HSE06 hybrid DFT gives the (110) surface of SrCaInN (space group Cmcm) (10.6 Å film) a theoretical E_gap of 0.00 eV.
HSE06 hybrid DFT predicts that BaYPd2Ga2 (space group P-3m1, trigonal) has a theoretical E_gap of 0.00 eV.
DFT (PBEsol) gives Ta2Nb2CN (space group P3m1, trigonal) (remark: without LO-TO splitting) a maximum zone-center phonon frequency (no LO-TO splitting) of 653 cm⁻¹.
HSE06 hybrid DFT gives a neutral missing oxygen atom in La9In3O2 (space group P-3m1, trigonal) (28-atom supercell, elemental reference states) (remark: doubtful: it includes the strain energy of another functional's geometry) a formation enthalpy of 6.25 eV.
optB88-vdW gives a neutral vanadium antisite on the ruthenium site in V2Ru3Ir3 (space group P-6m2, hexagonal) (24-atom simulation cell) a near-Fermi-level density of states (DOS, window half-width ≈ 0.4 eV) of 0.883 states/eV per atom.
DFT (PBEsol) gives a (100) slab of MgZn2Se3 (space group I-4m2, tetragonal) (t_film = 10.1 Å) a specific surface energy of 0.44 J/m2.
SevenNet-l3i5 (machine-learned potential) gives SrTiSn3 (space group P63/mmc) a compression modulus of 48 GPa.
DFT (PBEsol) predicts that bismuth replacing zinc in Zn4SnGeO8 (space group I-4m2, tetragonal) (1 out of 8) has an a of 6.061 Å, a c-axis lattice parameter of 9.025 Å, a ⟨d⟩ from the doped site to its 6 NNs of 2.316 Å and an atomic volume change ΔΩ/Ω_0 of 7.659 %.
DFT (PBEsol) predicts that carbon replacing oxygen (next to 2 Cu and 1 Mo) in copper molybdate-III (1 out of 16) (remark: not the ground state) has an a of 4.686 Å, a cell parameter along the b axis of 4.868 Å, a c-axis lattice parameter of 5.857 Å, a ⟨d⟩ from the doped site to its 3 NNs of 1.947 Å and an atomic volume change ΔΩ/Ω_0 of 0.234 %.
DFT (PBEsol) predicts that InAl2P3 (space group Cc) has an average volume per atom of 21.9 Å^3/atom.
HSE06 hybrid DFT predicts that Rh substituting for Nb in Nb3Ir (space group Pm-3n) (1 in 24) has a near-Fermi-level density of states (DOS, window half-width ≈ 0.4 eV) of 0.503 states/eV per atom.
DFT (PBEsol) predicts that a (001) slab of ScAsSe (space group Pnma, orthorhombic) (t_film = 9.0 Å) has a specific surface energy of 0.80 J/m2.